* reaction Ru(dmbd)* + O* → Ru* + CH3C(CH2)C(CH2)(CH3)O* on Ru(10-11), dmbd: 2,3-dimethylbutadiene: r2SCAN+rVV10//rev-vdW-DF2 (remark: this method puts whole depositions too far uphill) reaction energy relative to isolated adsorbed species, without coadsorbate interactions 1.00 eV